Simulation summary

Task: estimate the PBEsol result for Li$_2$ZrF$_6$ [P$\bar{3}$1m, No. 162].
Answer: lattice parameter a 4.967 angstrom, c-axis lattice parameter 4.637 angstrom, calculated density 3.672 g/cm3 and ⟨d$_{NN}$⟩ 2.014 angstrom
When it is measured, a = 4.98, c = 4.66 Å.

Q: What does PBEsol give for Li$_3$NbS$_4$ [P$\bar{4}$3m, No. 215]?
A: The calculated density is 1.847 g/cm3, the ⟨d$_{NN}$⟩ is 2.358 angstrom, the lattice parameter a is 6.014 angstrom and the average distance from the Li site to its 4 nearest neighbors is 2.512 angstrom.
Measurements on Li3NbS4 (rock salt) find a density of 2.92 g/cm³ (powder, mechanochemically prepared, may contain amorphous phase, gas pycnometry).